Computed values

* SrMn2P2 (space group I4/mmm): HSE06 calculated smallest direct gap 1.31 eV
* Ba$_{3}$Si$_{6}$O$_{9}$N$_{4}$ (space group P3, #143): HSE06 calculated smallest direct gap 6.33 eV, calculated band gap with SOC 6.05 eV
* Sr$_{2}$CdBr$_{6}$ (space group P$\bar{3}$, #147): HSE06 calculated smallest direct gap 3.90 eV
* BeZnSn$_{2}$As$_{4}$ (space group I$\bar{4}$, #82): HSE06 calculated smallest direct gap 1.21 eV
* Ag2CuPTe4 (space group I-42m): HSEsol calculated smallest direct gap 0.29 eV, D$_{calc}$ 6.09 g cm⁻³
* monoclinic K$_{3}$NaCr$_{2}$O$_{8}$: HSE06 calculated smallest direct gap 4.48 eV
* Li$_{2}$InAlTe$_{4}$ (space group I$\bar{4}$, #82): r2SCAN calculated smallest direct gap 2.32 eV
* zinc-blende gallium antimonide: HSE06 calculated smallest direct gap 0.88 eV [experiment: band gap = 0.68 eV (zinc-blende, direct)]
* Ca$_{2}$AgO$_{3}$ (space group C2/m, #12): HSE06 calculated smallest direct gap 1.53 eV
* SrZrGe$_{2}$O$_{7}$ (space group C2, #5): HSE06 calculated smallest direct gap 5.81 eV, calculated band gap with SOC 5.81 eV
* cobaltite (cobalt sulfarsenide): HSE06 calculated smallest direct gap 2.13 eV
* Sr$_{2}$Cu$_{2}$O$_{5}$ (space group Pbam, #55): HSE06 calculated smallest direct gap 0.76 eV, D$_{calc}$ 5.72 g cm⁻³, formation energy with respect to competing phases 136 meV atom⁻¹
* Ba$_{2}$CrNbO$_{6}$ (space group P6$_{3}$/mmc, #194): HSE06 calculated smallest direct gap 3.23 eV
* zircon-type gadolinium vanadate: HSE06 calculated smallest direct gap 4.52 eV, calculated band gap with SOC 4.52 eV
* LiBC$_{4}$N$_{4}$ (lithium tetracyanoborate) (space group P$\bar{4}$3m, #215): r2SCAN+rVV10 calculated smallest direct gap 6.94 eV
* NaMnSi$_{2}$O$_{6}$ clinopyroxene: r2SCAN+U calculated smallest direct gap 1.33 eV